r2SCAN gives MgGaAlSe2STe (space group P1) (remark: doubtful) a directionally averaged hole effective mass (harmonic mean) of 1.085 m_0.
optB88-vdW predicts that Pb3Sn2Se2Te3 (space group R3m) (remark: doubtful: the gap is so narrow that the bands may be inverted) has a directionally averaged hole effective mass (harmonic mean) of 0.075 m_0.
r2SCAN gives CaNaBN$_{2}$ (space group #119) (remark: doubtful) a directionally averaged hole effective mass (harmonic mean) of 3.960 m_0.
BLYP predicts that Ca$_{4}$SbCl$_{5}$ (space group #71) has a directionally averaged hole effective mass (harmonic mean) of 0.597 m_0.
AM05 gives CoTaSi (space group #216) (remark: doubtful) a directionally averaged hole effective mass (harmonic mean) of 0.671 m_0.
LDA predicts that LiCaTeI (space group R3m) (remark: doubtful) has a directionally averaged hole effective mass (harmonic mean) of 1.605 m_0.
r2SCAN gives Ir$_{3}$Rb$_{2}$CsS$_{6}$ (space group #8) (remark: doubtful) a directionally averaged hole effective mass (harmonic mean) of 0.961 m_0.
LDA predicts that AlBN$_{2}$ (space group #115) (remark: doubtful) has a directionally averaged hole effective mass (harmonic mean) of 0.740 m_0.
vdW-DF3-opt2 gives ordered Mg$_{0.5}$Cd$_{0.5}$I (space group #194) a directionally averaged hole effective mass (harmonic mean) of 0.746 m_0.
TASK predicts that AlGaScN$_{3}$ (space group #107) has a directionally averaged hole effective mass (harmonic mean) of 0.387 m_0.
PBEsol gives Mg$_{2}$SrCs$_{2}$S$_{4}$ (space group #12) (remark: doubtful) a directionally averaged hole effective mass (harmonic mean) of 1.512 m_0.
HLE17 predicts that Pb2SnSTeSe (space group Imm2) has a directionally averaged hole effective mass (harmonic mean) of 0.195 m_0.
r2SCAN gives Ga$_{4}$NSbPAs (space group #82) a directionally averaged hole effective mass (harmonic mean) of 0.557 m_0, a highest Γ-point phonon frequency of the simulation cell of 518.7 cm⁻¹ and an alloy formation enthalpy from the I$\bar{4}$2m parent compounds Ga$_{4}$NP$_{2}$As and Ga$_{4}$NSb$_{2}$As of 15.51 meV per atom.
r2SCAN gives rhombohedral CrAlH6 (space group R-3) a directionally averaged hole effective mass (harmonic mean) of 0.663 m_0 and a highest spin moment of any atom of 2.358 Bohr magnetons.
MGGAC gives K2ZrTeO6 (space group Fm-3m) (remark: doubtful) a directionally averaged hole effective mass (harmonic mean) of 1.474 m_0.
mTASK gives Rb2SnCl2Br4 (space group C2/m) (remark: doubtful) a directionally averaged hole effective mass (harmonic mean) of 1.399 m_0.